Computed values

Compound & System & Functional & Remark & Result \\
\hline
amorphous SiO$_2$ surface at a coverage of 4.1 F atoms per nm² & surface Si atom (bonded to 3 O and F, and to O of the adsorbate; 1.3 Å below the adsorbate-free surface's top heavy atom) beside intact adsorbed Hf(MeCp)2Me(OMe), θ = 0.69 nm⁻² & r2SCAN on r2SCAN+rVV10 geometries & one small patch, and a learned potential made the glass; the surface is metastable, as it has a lower form; partly dissociated, with a bond stretched by over 18% & initial-state Bader charge of Si (no core hole) 3.26 e; atoms-in-molecules (AIM) charge on Si with the core vacancy present and its charge counted 3.48 e \\
bare CoSi2(111), ending in a Si-Co-Si trilayer & surface Si atom (bonded to 3 Co and Si, and to Cl and Mo of the adsorbate; 0.1 Å above the adsorbate-free surface's top heavy atom) beside reacted MoOCl4 (split into Cl2MoO (on Co and Si), Cl (on Si) and Cl (on Co and Si)), coverage 0.91 per nm² & r2SCAN on r2SCAN+rVV10 geometries & other products may be lower & initial-state Bader charge of Si (no core hole) 0.83 e; atoms-in-molecules (AIM) charge on Si with the core vacancy present and its charge counted -0.04 e \\
2×1-reconstructed Si(100) slab with both atoms of every dimer singly H-terminated & surface Si atom (bonded to 3 Si, and to Cu of the adsorbate; 0.1 Å below the adsorbate-free surface's top heavy atom) beside the adsorbed product of the step Si-H* + Cu(acac)2 → Si-Cu(acac)* + Hacac, θ = 0.85 nm⁻² & r2SCAN on r2SCAN+rVV10 geometries & the product may have lower forms & initial-state Bader charge of Si (no core hole) 0.10 e; atoms-in-molecules (AIM) charge on Si with the core vacancy present and its charge counted -1.11 e; ground-state local spin moment of Si 0.16 μ_B; local spin moment of Si in the presence of the core hole 0.12 μ_B \\